With r²SCAN+rVV10, we obtain for the reaction O-H* + RuCp2 → O-Ru(C5H5)* + CpH (RuCp2 = bis(cyclopentadienyl)ruthenium) at a full inhibitor layer of acetic acid (bound by AcOH + OH* → C2H3O2* + H2O; 0.7 per nm²) on methylated amorphous SiO2 as a model for SiOCH, with 2.8 Si–CH3 nm⁻² and 1.4 OH nm⁻² (simulation cell cross-section 1.45 nm²) (remark: one patch of a glass that a learned potential made; the slab may have a lower form) a Bader charge of the reacting O atom at the transition state of -1.44 e, a Bader charge of the reacting H atom at the transition state of 0.41 e, a Bader charge of the reacting Ru atom at the transition state of 0.82 e and a Bader charge of the reacting C atom at the transition state of -0.17 e.